{"formula": "VFeF6", "sg": "R-3", "case": "+2% biaxial strain in the (0001) plane", "xc": "PBEsol", "density of states within about 0.2 eV of the Fermi level [states/eV per atom]": 0.577, "spin polarisation near the Fermi level [%]": -100, "largest spin moment on one atom [μB]": 3.764, "energy relative to the unstrained cell [meV/atom]": 0.472, "mean in-plane stress, positive in tension [GPa]": 0.541}
{"formula": "V2AlC", "sg": "R-3m", "case": "on the lattice of Ti2AlC", "xc": "r²SCAN", "density of states within about 0.2 eV of the Fermi level [states/eV per atom]": 0.890, "mean Fermi velocity [10⁵ m/s]": 2.407, "Drude plasma energy (mean over directions) [eV]": 3.585, "Drude plasma energy (in the basal plane) [eV]": 3.413, "resistivity times mean free path, ρλ (mean over directions) [10⁻¹⁶ Ω m²]": 12.18, "resistivity times mean free path, ρλ (in the basal plane) [10⁻¹⁶ Ω m²]": 13.50}